First-principles data

ordered W₀.₅Mo₀.₅Se₁.₅Te₀.₅ (space group P3m1), -4.5% strain along [1-100], no Poisson relaxation | HSE06@PBE | computed Eg: 0.98 eV
SnSi2CGe2 (space group Imm2) | DFT (r2SCAN) | computed Eg: 0.17 eV
NaYF4 (space group R-3m), on the lattice of NaInF4 | HSE06@PBE | computed Eg: 9.54 eV
C₃Ge₂Si₄Sn (space group R3m), at 4.5 GPa | DFT (PBEsol) | computed Eg: 0.00 eV
Cl₃In₂K (space group Immm) | PBE0 | computed Eg: 3.34 eV
ordered In₀.₅GaAl₀.₅O₃ (space group Cm), +2% (010) biaxial strain | HSE06@PBE | computed Eg: 3.47 eV
HfZrN2 (space group P4/mmm), P4/mmm order with 22% unlike pairs | PW91 | computed Eg: 0.00 eV
monoclinic InSe, +2.25% strain along [010], no Poisson relaxation | DFT (r2SCAN) | computed Eg: 0.95 eV; vs experiment: unstrained InSe (γ, R3m): band gap 1.29 eV
In2GaAlO6 (space group Cm) | HSE06@PBE | computed Eg: 3.00 eV
SbSn₂Ti₂Y (space group P4mm), at 2 GPa | DFT (LDA) | computed Eg: 0.00 eV
ordered Ge₀.₅Sn₀.₅O₂ (space group Pmn2₁) | PBE0@PBE | computed Eg: 3.51 eV
LT-GePtTi | DFT (PBE) | computed Eg: 0.87 eV